Computed values

With Stillinger-Weber (force field), we obtain for Hg6S3Te2Se (P31m) a bulk modulus B0 of 54 GPa. Calculations on a 2D sheet of In3Ga5Se8 (under an in-plane biaxial strain of +1%) with LDA yield a strain energy Es of 1.562 meV/atom and a mean normal membrane stress (tension positive) of 0.862 N/m.